Formula; Space group; Theory; Remark; Result
dititanium oxide; Cmcm; DFT (r2SCAN); -; "max. atomic moment 0.81 μ_B; net magnetization 0.00 T; magnitude of the spin polarisation of the Fermi-level density of states 0.00 %; energy advantage of parallel spin alignment over the best alternative arrangement -41 meV per magnetic atom"
manganese tetraboride; Pnnm; DFT (r2SCAN); -; "max. atomic moment 0.74 μ_B; net magnetization 0.00 T; magnitude of the spin polarisation of the Fermi-level density of states 0.00 %; energy advantage of parallel spin alignment over the best alternative arrangement -15 meV per magnetic atom"
Ti2BO; I4_1/amd; DFT (r2SCAN); the magnetic order is undecided; "max. atomic moment 0.25 μ_B; net magnetization 0.00 T; magnitude of the spin polarisation of the Fermi-level density of states 0.00 %; energy advantage of parallel spin alignment over the best alternative arrangement -1 meV per magnetic atom"
VNiP; Pnma; DFT (r2SCAN); -; "max. atomic moment 1.28 μ_B; net magnetization 0.00 T; magnitude of the spin polarisation of the Fermi-level density of states 0.00 %; energy advantage of parallel spin alignment over the best alternative arrangement -39 meV per magnetic atom"
Mn3Co7Si2; Immm; DFT (r2SCAN); -; "max. atomic moment 3.20 μ_B; net magnetization 1.72 T; magnitude of the spin polarisation of the Fermi-level density of states 67 %; energy advantage of parallel spin alignment over the best alternative arrangement 79 meV per magnetic atom"
Ca7BeMn8Te8O48; P1; r2SCAN+U; the magnetic order is undecided; "max. atomic moment 2.60 μ_B; net magnetization 0.00 T; energy advantage of parallel spin alignment over the best alternative arrangement -1 meV per magnetic atom"
KGd2H2Se2; P63/mmc; DFT (r2SCAN); the magnetic order is undecided; "max. atomic moment 6.92 μ_B; net magnetization 1.12 T; magnitude of the spin polarisation of the Fermi-level density of states 81 %; energy advantage of parallel spin alignment over the best alternative arrangement 0.6 meV per magnetic atom"
TiNi2Cu; P6_3/mmc; DFT (r2SCAN); -; "max. atomic moment 0.21 μ_B; net magnetization 0.09 T; magnitude of the spin polarisation of the Fermi-level density of states 9 %; energy advantage of parallel spin alignment over the best alternative arrangement 5 meV per magnetic atom"
Nb3MoMnBeSi2; C2/m; DFT (r2SCAN); -; "max. atomic moment 2.72 μ_B; net magnetization 0.00 T; magnitude of the spin polarisation of the Fermi-level density of states 0.00 %; energy advantage of parallel spin alignment over the best alternative arrangement -61 meV per magnetic atom"
MgMnMo3O8; P6_3mc; r2SCAN+U; -; "max. atomic moment 3.99 μ_B; net magnetization 0.00 T; energy advantage of parallel spin alignment over the best alternative arrangement -6 meV per magnetic atom"
Ni2CrCl6; C2/m; r2SCAN+U+rVV10; -; "max. atomic moment 3.46 μ_B; net magnetization 0.00 T; energy advantage of parallel spin alignment over the best alternative arrangement -7 meV per magnetic atom"
ZnV3O8; Iba2; r2SCAN+U; the magnetic order is undecided; "max. atomic moment 0.70 μ_B; net magnetization 0.08 T; energy advantage of parallel spin alignment over the best alternative arrangement 0.0 meV per magnetic atom"
Ba15AgCu8W8O48; Pmm2; r2SCAN+U; the magnetic order is undecided; "max. atomic moment 0.74 μ_B; net magnetization 0.01 T; energy advantage of parallel spin alignment over the best alternative arrangement -18.6 meV per magnetic atom"
Ca6Nb10C15; Im-3m; DFT (r2SCAN); -; "max. atomic moment 0.02 μ_B; net magnetization 0.02 T; magnitude of the spin polarisation of the Fermi-level density of states 5 %"
Ca2FeNbO6; P2_1/c; r2SCAN+U; -; "max. atomic moment 4.01 μ_B; net magnetization 0.00 T; energy advantage of parallel spin alignment over the best alternative arrangement -21 meV per magnetic atom"
Ta3Co2Ir9Cd4; Cmmm; DFT (r2SCAN); -; "max. atomic moment 1.56 μ_B; net magnetization 0.00 T; magnitude of the spin polarisation of the Fermi-level density of states 0.00 %; energy advantage of parallel spin alignment over the best alternative arrangement -52 meV per magnetic atom"
La9O9(O3)(O2)4; C2/m; DFT (r2SCAN); -; "max. atomic moment 0.30 μ_B; net magnetization 0.00 T; energy advantage of parallel spin alignment over the best alternative arrangement -1 meV per magnetic atom"
Co45Pt15N8; P-3m1; DFT (r2SCAN); -; "max. atomic moment 2.03 μ_B; net magnetization 1.37 T; magnitude of the spin polarisation of the Fermi-level density of states 65 %; energy advantage of parallel spin alignment over the best alternative arrangement 10 meV per magnetic atom"
CaCu5V2O12; Pn-3; DFT (r2SCAN); -; "max. atomic moment 0.83 μ_B; net magnetization 0.06 T; magnitude of the spin polarisation of the Fermi-level density of states 100 %; energy advantage of parallel spin alignment over the best alternative arrangement -43 meV per magnetic atom"
Hf9C6Sb2; C2/m; DFT (r2SCAN); -; "max. atomic moment 0.08 μ_B; net magnetization 0.07 T; magnitude of the spin polarisation of the Fermi-level density of states 3 %"
CoPt2Al2; I4/mmm; DFT (r2SCAN); -; "max. atomic moment 1.00 μ_B; net magnetization 0.00 T; magnitude of the spin polarisation of the Fermi-level density of states 0.00 %; energy advantage of parallel spin alignment over the best alternative arrangement -8 meV per magnetic atom"
Ni4OF6; P-1; r2SCAN+U; -; "max. atomic moment 1.73 μ_B; net magnetization 0.00 T; energy advantage of parallel spin alignment over the best alternative arrangement -15.7 meV per magnetic atom"
elpasolite Cs2NaCeF6; -; r2SCAN+U; the magnetic order is undecided; "max. atomic moment 0.93 μ_B; net magnetization 0.06 T; energy advantage of parallel spin alignment over the best alternative arrangement 0.0 meV per magnetic atom"
MnAlSi; P4/nmm; DFT (r2SCAN); -; "max. atomic moment 2.20 μ_B; net magnetization 0.60 T; magnitude of the spin polarisation of the Fermi-level density of states 25 %; energy advantage of parallel spin alignment over the best alternative arrangement 21 meV per magnetic atom"
CuPuOS; P4/nmm; r2SCAN+rVV10; the magnetic order is undecided; "max. atomic moment 4.30 μ_B; net magnetization 0.94 T"
betaII-lithium iron silicate; -; r2SCAN+U; -; "max. atomic moment 3.34 μ_B; net magnetization 0.00 T; energy advantage of parallel spin alignment over the best alternative arrangement -4 meV per magnetic atom"
Hg2Ni2O7; Fd-3m; DFT (r2SCAN); -; "max. atomic moment 0.38 μ_B; net magnetization 0.20 T; magnitude of the spin polarisation of the Fermi-level density of states 97 %; energy advantage of parallel spin alignment over the best alternative arrangement 14.5 meV per magnetic atom"
LaCeO2; C2/m; DFT (r2SCAN); the magnetic order is undecided; "max. atomic moment 1.00 μ_B; net magnetization 0.32 T; magnitude of the spin polarisation of the Fermi-level density of states 39 %"
KLaVO4; P4/nmm; DFT (r2SCAN); -; "max. atomic moment 0.67 μ_B; net magnetization 0.00 T; energy advantage of parallel spin alignment over the best alternative arrangement -71 meV per magnetic atom"
Ti4Sb7Se17; P3; r2SCAN+D4; the magnetic order is undecided; "max. atomic moment 0.44 μ_B; net magnetization 0.04 T; magnitude of the spin polarisation of the Fermi-level density of states 20 %; energy advantage of parallel spin alignment over the best alternative arrangement 0.0 meV per magnetic atom"
Cs2Na; P4_2/mnm; DFT (r2SCAN); -; "max. atomic moment 0.08 μ_B; net magnetization 0.00 T; magnitude of the spin polarisation of the Fermi-level density of states 21 %; energy advantage of parallel spin alignment over the best alternative arrangement 18.8 meV per magnetic atom"
Fe3Ni; P4/nmm; DFT (r2SCAN); the magnetic order is undecided; "max. atomic moment 2.97 μ_B; net magnetization 2.24 T; magnitude of the spin polarisation of the Fermi-level density of states 68 %; energy advantage of parallel spin alignment over the best alternative arrangement 4 meV per magnetic atom"